DFT results

When one Zr atom on free-standing monolayer 1T-HfSe2 with two Se vacancies, one in each face and as close as they can be (at its deepest site) is calculated with r²SCAN+rVV10, the magnitude of z relative to the sheet midplane is 1.93 angstrom, the q_Bader(Zr) is 0.55 e, the distance of closest approach between Zr and Se atoms is 2.66 angstrom and the distance of closest approach between Zr and Hf atoms is 2.87 angstrom.

When one H atom on free-standing graphene with an O-substituted divacancy (4 rim atoms replaced) (where the atom lands) is calculated with r²SCAN+rVV10, the separation from the middle plane of the host sheet is 1.40 angstrom, the q_Bader(H) is 0.06 e, the magnetic moment on H within the projector augmented-wave sphere is 0.01 Bohr magnetons, the shortest distance between the guest H and the C atoms of the sheet is 1.11 angstrom, the maximum atomic displacement Δr_max within the membrane is 0.41 angstrom and the net spin magnetisation is 0.99 Bohr magnetons.